First-principles data

compound; symmetry; case; theory; remark; E_form [eV]
InGa3Al2N6; P3m1; neutral H at an interstitial site, relative to the pure elements, supercell of 36 atoms; PET-MAD-S 1.6+D3(BJ) (machine-learned potential); -; 0.63
Ca3PI3; I4132; neutral P vacancy, 28-atom cell, from the pure elements; BLYP; doubtful: it includes the strain energy of another functional's geometry; 5.03
TiTa2NbAl12; Pmmm; neutral Ta-on-Al antisite (site 2 of 6), 32-atom cell, from the pure elements; PET-OMAD-S (machine-learned potential); -; 0.91
NbVN2; Pmma; neutral vacancy on the N sublattice (next to 2 Nb and 4 V), relative to the pure elements, supercell of 32 atoms; DFT-PBEsol; doubtful: it includes the strain energy of another functional's geometry; 3.26